Computed values

Q: What does DFT-r2SCAN give for Y7Zn2H10 (space group I4/mmm)?
A: The shear modulus is 51 GPa and the Young's modulus is 125 GPa.

Q: What does DFT-r2SCAN give for GdTaO4 (space group P2/c)?
A: The shear modulus is 74 GPa and the Young's modulus is 193 GPa.

Q: What does DFT-r2SCAN give for TiSnSi (space group P-1)?
A: The net magnetization is 0.00 Bohr magnetons per atom.

Task: estimate the DFT-r2SCAN result for La4Co3Ru (space group R-3m).
Answer: theoretical bandgap energy 0.00 eV

Q: What does r2SCAN+rVV10 give for La4AsO2 (space group Pnma)?
A: The theoretical bandgap energy is 0.00 eV.

As measured, PbSnS3 (Pnma) has a density of 6.01 g/cm³ (orthorhombic, calculated from X-ray cell).
Q: What does r2SCAN+rVV10 give for suredaite (PbSnS3)?
A: The D_calc is 5.96 g/cm³, the signed distance to the hull of all other phases (positive above) is -17 meV/atom and the cohesive energy is 3.76 eV atom⁻¹.

Task: estimate the DFT-r2SCAN result for V9InSn2 (space group P42/mmc).
Answer: largest site-resolved magnetic moment 1.58 Bohr magnetons, μ_0M_s 0.00 T, unsigned degree of spin polarisation at EF 0.00 % and energy of the lowest non-ferromagnetic order relative to the ferromagnetic state -81 meV per magnetic atom

Task: estimate the r2SCAN+rVV10 result for In2Sn2O5 (space group P21/c).
Answer: D_calc 6.21 g/cm³, signed distance to the hull of all other phases (positive above) 49 meV/atom and cohesive energy 4.60 eV atom⁻¹

Q: What does r2SCAN+U give for SrGdMnRhO6 (space group Pc)?
A: The shear modulus is 83 GPa and the Young's modulus is 215 GPa.

Q: What does DFT-r2SCAN give for LaPd7Si2 (space group P21/m) (no spin)?
A: The formation enthalpy is -0.65 eV atom⁻¹.

Q: What does DFT-r2SCAN give for Tl2Sn2TaO5 (space group P2/c)?
A: The mean atomic volume is 17.3 Å³ per atom.

Task: estimate the DFT-r2SCAN result for Hf5Ti2B2 (space group P21/m).
Answer: net magnetization 0.00 Bohr magnetons per atom

Task: estimate the DFT-r2SCAN result for Ba2Sn (space group Fm-3m).
Answer: net magnetization 0.00 Bohr magnetons per atom

Q: What does DFT-r2SCAN give for Hf3TaFe8 (11-21) (space group P3m1)?
A: The specific surface energy is 2.76 J m⁻².

Q: What does r2SCAN+rVV10 give for SrMg2Se4 (space group Immm)?
A: The mean atomic volume is 24.3 Å³ per atom.

Q: What does DFT-r2SCAN give for Au3Ga5Al (10-11) (space group P3m1)?
A: The specific surface energy is 0.83 J m⁻².

Task: estimate the DFT-r2SCAN result for Cd3AsI3 (01-12) (space group R3m).
Answer: specific surface energy 0.13 J m⁻²

Q: What does r2SCAN+rVV10 give for CoBi3 (space group P21/c)?
A: The D_calc is 10.93 g/cm³, the signed distance to the hull of all other phases (positive above) is 133 meV/atom, the cohesive energy is 3.02 eV atom⁻¹ and the DOS(EF) is 0.51 per eV per atom.

Task: estimate the r2SCAN+rVV10 result for CsNdHgTe3 (space group Cmcm).
Answer: bulk modulus 21 GPa

Q: What does DFT-r2SCAN give for Mn2FeCo (space group P4/mmm)?
A: The largest site-resolved magnetic moment is 3.68 Bohr magnetons, the μ_0M_s is 0.70 T, the unsigned degree of spin polarisation at EF is 85 % and the energy of the lowest non-ferromagnetic order relative to the ferromagnetic state is -126 meV per magnetic atom.

Q: What does DFT-r2SCAN give for L12-ordered Mn3Ir?
A: The formation enthalpy is -0.36 eV atom⁻¹.

Q: What does r2SCAN+rVV10 give for CoTiW2S6 (space group Pbcm)?
A: The net magnetization is 0.00 Bohr magnetons per atom.

Q: What does DFT-r2SCAN give for RhNb3O10 (space group Pm)?
A: The D_calc is 5.36 g/cm³, the signed distance to the hull of all other phases (positive above) is 107 meV/atom and the cohesive energy is 6.06 eV atom⁻¹.

Experimentally, TeO2 (P41212) has a Young's modulus of 45 GPa. Experimentally, TeO2 (paratellurite, P41212) has a shear modulus of 20.4 GPa (298 K, isotropic average).
Task: estimate the r2SCAN+rVV10 result for TeO2 (tellurium dioxide) (space group P21/c).
Answer: shear modulus 15 GPa and Young's modulus 38 GPa

Q: What does DFT-r2SCAN give for the (103) surface of MnIrAl2 (space group P4/mmm)?
A: The electron work function is 4.25 eV.

Task: estimate the DFT-r2SCAN result for Ta2RuAu (space group Pmma).
Answer: theoretical bandgap energy 0.00 eV

Q: What does DFT-r2SCAN give for LiCoPd2 (space group P-6m2)?
A: The largest site-resolved magnetic moment is 2.13 Bohr magnetons, the μ_0M_s is 0.49 T and the unsigned degree of spin polarisation at EF is 55 %.

Task: estimate the DFT-r2SCAN result for TiTa3N6 (space group Cmm2).
Answer: D_calc 11.13 g/cm³, signed distance to the hull of all other phases (positive above) 149 meV/atom, cohesive energy 6.99 eV atom⁻¹ and DOS(EF) 0.16 per eV per atom

Task: estimate the r2SCAN+rVV10 result for Mg3VN2Se2 (space group Pc) (remark: the magnetic order is undecided).
Answer: net magnetization 0.12 Bohr magnetons per atom

Task: estimate the r2SCAN+rVV10 result for LiScTe2 (01-12) (space group P-3m1).
Answer: specific surface energy 0.50 J m⁻²

Q: What does DFT-r2SCAN give for Ru2AgGe (space group P63/mmc)?
A: The mean atomic volume is 14.8 Å³ per atom.

Task: estimate the r2SCAN+rVV10 result for PdScAlTe5 (space group P3m1).
Answer: formation enthalpy -0.70 eV atom⁻¹